First-principles data

formula; space group; method; formation energy per atom [eV/atom]
Ga6P2BiSb3; P3m1; r²SCAN; -0.19